r²SCAN run on SrIrIn₄ [Pmma], Pb_In (next to 2 Ir), 1 in 16 finished: lattice constant a = 8.698 Å, lattice constant b = 4.383 Å, lattice constant c = 7.715 Å, mean distance from the doped site to its 2 nearest neighbours = 2.648 Å, change in volume per atom = 0.889 %